Simulation summary

According to TASK, O on As's site with added H near the interface of Al2O3 on As-terminated In0.5Ga0.5As(001) (4.4 Å below the upper Al2O3/As-terminated In0.5Ga0.5As(001) interface (interface 1), in the In0.5Ga0.5As) (remark: one site in one model; its depth differs with its charge; the same calculation in HSE06 missed its lab check) has an E(+2/0) − EV, with EV of In0.5Ga0.5As of 0.16 eV.